Calculated properties

intermetallic RhPt₃ (space group Pm-3m, cubic), +1.2% (001) biaxial strain
functional: PBEsol
remark: without LO-TO splitting
highest phonon wavenumber at q = 0 (without LO–TO splitting): 208 cm^-1

intermetallic SrLiBi (space group P-6m2, hexagonal)
functional: HSE06
remark: without LO-TO splitting
highest phonon wavenumber at q = 0 (without LO–TO splitting): 364 cm^-1